First-principles data

r²SCAN predicts that orthorhombic KO7V3 (space group Pmmn) (remark: the magnetic order is undecided) has a net magnetization of 0.18 Bohr magnetons per atom.
r2SCAN+U predicts that monoclinic CoGe2MgO6 (space group C2/c) has a net magnetization of 0.00 Bohr magnetons per atom.
r²SCAN gives hexagonal AlNb2Zn3 (space group P63/mmc) a net magnetization of 0.00 Bohr magnetons per atom.
HSE06 predicts that orthorhombic GaLuN2 (space group Pna21) has a net magnetization of 0.00 Bohr magnetons per atom.
r2SCAN+rVV10 gives LuCuAsO (space group P4/nmm) a net magnetization of 0.00 Bohr magnetons per atom.
r2SCAN+D4 gives wolframite-type O4ScTa a net magnetization of 0.00 Bohr magnetons per atom.
r²SCAN predicts that tetragonal As2Pa (space group P4/nmm) has a net magnetization of 0.00 Bohr magnetons per atom.
r2SCAN+rVV10 gives tetragonal HgPb2Sb4Zn (space group I-4) a net magnetization of 0.00 Bohr magnetons per atom.